{"compound": "beta-SiC", "system": "Nᵢ defect, 3C polytype, charge 0, spin 1/2, about C2v symmetry, nucleus: Si with 4 C at 1.88 to 1.89 Å, 3.1 Å from the atom with the most spin, mean of 2 alike", "method": "HSE", "net unpaired spin inside the atomic Voronoi polyhedron [electrons]": 0.001, "s contribution to the site's PAW-sphere spin magnetisation [electrons]": 0.001}